Computed values

Within r2SCAN meta-GGA, tetragonal YbAu2 (I4/mmm, No. 139) is found to have a ρ_calc of 15.07 g/cc, a decomposition energy ΔEd (compound minus competing phases) of -35 meV atom⁻¹, a cohesive energy of 3.78 eV per atom and a DOS(EF) of 1.43 per eV per atom. hexagonal LuScB4 (P6/mmm, No. 191) was studied in r2SCAN meta-GGA, where its theoretical bandgap equals 0.00 eV. Within r2SCAN+U, monoclinic LaFeSiO5 (C2/c, No. 15) is found to have a mean atomic volume of 12.2 Å3/atom. Within HSE06 hybrid DFT, tetragonal Cs4InSbCl12 (P4/mmm, No. 123) is found to have a theoretical bandgap of 2.13 eV.